Computed values

HfTiSe<sub>4</sub> (space group Pc, no. 7)
functional: GGA-PBEsol
formation energy: -1.09 eV per atom